Calculated properties

crystal & space group & functional & AFQMC cohesive energy [eV atom⁻¹] & relative correlation contribution to the cohesive energy [%] & experimental value \\
\hline
arsenic(V) oxide (As2O5) & C2/c & AFQMC on cohesion (with the RPA's size correction) & 4.07 & 60 & As2O5 (P212121): cohesive energy 4.32 eV per atom \\